Computed values

SrHfO₃ (strontium hafnate) (space group #63), substitutional erbium impurity at the strontium site (8-fold site), dopant: Er, 12.5% / r2SCAN meta-GGA / computed gap between filled and empty levels 0.000 eV
La3GeS2 (space group P-3m1), Sb substituting for Ge, 1 in 4 / r2SCAN meta-GGA / lattice constant a 4.310 Å / lattice constant c 10.41 Å / mean distance from the doped site to its 6 nearest neighbours 3.131 Å / change in volume per atom 1.007 %
AlGaGe4Sb2 (space group I-4) / GGA-PBEsol / energy of formation 0.05 eV/atom
Sn2F3Cl (space group P213), neutral Cl interstitial, 24-atom cell / RS-DDH / computed gap between filled and empty levels 2.128 eV / net spin moment of the cell 1 μB / largest spin moment on one atom 0.383 μB
Cu₂SnCl₆, substitutional gold impurity at the copper site in a sheet, substituted fraction x = 1/8 / r2SCAN meta-GGA / electron affinity 5.04 eV
LuScO₂ (space group #166), (11-20) surface plane, 6.9 Å slab / r2SCAN meta-GGA / surface energy 1.17 J/m2
PbC2N2S2 (space group C2/c), neutral N interstitial, 28-atom cell, from the pure elements / DFT-LDA (remark: doubtful: it includes the strain energy of another functional's geometry) / defect formation energy 1.44 eV
SrBiAs (space group #63), neutral bismuth monovacancy, periodic cell with 30 atoms / GGA-PBEsol / density of states within about 0.4 eV of the Fermi level 0.401 states/eV per atom